Simulation summary

Ta2CoRu5B2 (space group P4/mbm) by r2SCAN => μ_0M 0.33 T, spin polarization of the density of states at the Fermi level 10 %
Fe2Co3Ge (space group P-3m1) by r2SCAN => μ_0M 1.83 T, spin polarization of the density of states at the Fermi level 39 %
Ti2RhCu (space group I4/mmm) by r2SCAN => μ_0M 0.068 T, spin polarization of the density of states at the Fermi level -11 %
ScFeGa (space group Imma) by r2SCAN => μ_0M 0.41 T, spin polarization of the density of states at the Fermi level -23 %
Sr5In2Sn (space group I4/mcm) by r2SCAN => μ_0M 0.048 T, spin polarization of the density of states at the Fermi level 47 %
Y2NiRhO6 (space group P21/c) by r²SCAN+U => μ_0M 0.10 T, spin polarization of the density of states at the Fermi level 100 %
RbSnVCl6 (space group P312) by r²SCAN+U+rVV10 => μ_0M 0.084 T
Ra2Cu3O4Cl2 (space group I4/mmm) by r2SCAN => μ_0M 0.046 T, spin polarization of the density of states at the Fermi level 50 %
C22H24Eu2O16 (space group P-1) by r²SCAN+rVV10 => μ_0M 0.22 T
Ba2NiIr (space group R3m) by r²SCAN+rVV10 => μ_0M 0.058 T, spin polarization of the density of states at the Fermi level 35 %
Rb4La3NpSe8 (space group R-3m) by r²SCAN+rVV10 => μ_0M 0.088 T
K3PuBr7 (space group Cm) by r²SCAN+rVV10 => μ_0M 0.12 T
La2ZnIrO6 (space group P21/c) by r2SCAN => μ_0M 0.092 T
RbKAgF4 (space group Cmcm) by r2SCAN => μ_0M 0.089 T, spin polarization of the density of states at the Fermi level -58 %
K3Ba2F8 (space group Cmmm) by r2SCAN => μ_0M 0.047 T, spin polarization of the density of states at the Fermi level -100 %
KLiPuBr5 (space group C2/c) by r²SCAN+rVV10 => μ_0M 0.22 T
Ca2Fe2Co3C4 (space group Fmmm) by r2SCAN => μ_0M 0.078 T, spin polarization of the density of states at the Fermi level 24 %
TiV3Se8 (space group R-3m) by r²SCAN+rVV10 => μ_0M 0.16 T, spin polarization of the density of states at the Fermi level 56 %
K2Mn3F8 (space group C2/m) by r²SCAN+U => μ_0M 0.81 T
Ag4NiF6 (space group P4/mnc) by r²SCAN+U => μ_0M 0.15 T
Na2CrIr2S6 (space group C2/m) by r2SCAN => μ_0M 0.11 T, spin polarization of the density of states at the Fermi level 69 %
SrNi4In (space group F-43m) by r2SCAN => μ_0M 0.10 T, spin polarization of the density of states at the Fermi level -41 %
V2O3F (space group Cmcm) by r²SCAN+U => μ_0M 0.55 T
NaTl2NpCl8 (space group P2/m) by r²SCAN+rVV10 => μ_0M 0.064 T, spin polarization of the density of states at the Fermi level 65 %